Simulation summary

1. Nb<sub>3</sub>Au<sub>2</sub>, (110) thin film, about 10 Å thick, with tantalum in place of the outermost niobium: HSE06 hybrid DFT calculated E<sub>gap</sub> 0.00 eV
2. orthorhombic ordered Cd<sub>0.25</sub>Hg<sub>0.75</sub>S (Amm2): CAM-B3LYP calculated E<sub>gap</sub> 3.36 eV